Zn3WN4 (Pmn21)
functional: HSE06
net spin moment: 0.0 μB/atom

Zn3WO6 (I-42m)
functional: r2SCAN+rVV10
net spin moment: 0.0 μB/atom

BaCHF2 (P-1)
functional: r2SCAN+rVV10
formation energy: -2.6 eV atom⁻¹

Cu2Nb3O10 (P21/c)
functional: r2SCAN
shear modulus of elasticity: 72 GPa
Young's modulus E: 191 GPa